Computed values

Within r²SCAN+D4, SbO2(OH)·H2O (Pc) is found to have a formation energy of -1.22 eV/atom.